DFT results

1. dissociation of adsorbed IrO(CH₂CHCHCH₂) into adsorbed Ir(CH₂CHCHCH₂) and O on Ir(211): rev-vdW-DF2 magnitude of the imaginary vibrational wavenumber at the saddle point, slab kept rigid 256 cm-1, net adsorbate charge at the transition state from Bader analysis -0.61 e
2. reaction Ru(chd)(CO)* → Ru(chd)* + CO* on Ru(10-11), chd: 1,3-cyclohexadiene: rev-vdW-DF2 (remark: the barrier may be far too high, as the path may not begin at the reactant's lowest pose) magnitude of the imaginary vibrational wavenumber at the saddle point, slab kept rigid 48 cm-1, net adsorbate charge at the transition state from Bader analysis -0.52 e, zero-point energy correction to the forward activation energy 0.01 eV
3. the reaction Ta(CH3)3(NH3)Cl2* → Ta(CH3)3Cl2* + NH3* on N-terminated ε-TaN(10-11): rev-vdW-DF2 magnitude of the imaginary vibrational wavenumber at the saddle point, slab kept rigid 70 cm-1, net adsorbate charge at the transition state from Bader analysis -0.73 e